Cu2Al2TeSe3 (C2), (110) surface, ending in Cu over Se, from the bulk band edges | r2SCAN | E_vac − E_VBM 5.14 eV
Ni3Ge0.75Fe0.25 (Pm-3m, cubic), random solid solution | r2SCAN | site-averaged size of the atomic-sphere spin moment on nickel 0.35 μB | site-averaged size of the atomic-sphere spin moment on iron 3.27 μB
Ca3Ga2P4 (C2/c), Cr on Ga's site, in the growth that favours it most | r²SCAN with HSE06 band edges | formation energy (charge +2, Fermi level at VBM) 0.79 eV | formation energy (charge +1, Fermi level at VBM) 0.39 eV | formation energy (charge 0, Fermi level at VBM) 0.66 eV | formation energy (charge -1, Fermi level at VBM) 1.31 eV | formation energy (charge -2, Fermi level at VBM) 2.52 eV | formation energy (charge -3, Fermi level at VBM) 4.65 eV
ZrHfO4 (Pc, monoclinic), Ta_i migration, ordered ferroelectric, +2 charge state, unpaired electrons: 1 | r2SCAN | migration barrier E_m in the [0 0 1] direction 2.38 eV | upper bound on the migration barrier in the (0 1 0) plane 2.42 eV
CrBiO4F(20-1) (C2/m, monoclinic), O termination above Bi | r2SCAN | surface energy σ 0.23 J/m²
Zn3CaO4 (Cm, monoclinic), nitrogen substituting for oxygen, site 2a at 0.31 0 0.29 | r²SCAN with HSE06 band edges (remark: further charges may be stable) | number of unpaired electrons (q = +3) 2 | number of unpaired electrons (q = 0) 1 | number of unpaired electrons (q = -1) 0.00
MnSb2O4(210) (P42/mbc, tetragonal), SbO2 termination above SbO2, O, Sb (out of SbO), O, Mn2Sb2, O, O, O (out of SbO), O, 2 O (out of SbO2), Sb (out of SbO2) and 2 Mn, from the bulk band edges | HSE06 | E_vac − E_VBM 6.44 eV
SnMgAsP (I212121, orthorhombic), chromium substituting for tin, in the growth that favours it most | r²SCAN+rVV10 with HSE06 band edges | defect formation energy at mid-gap 1.88 eV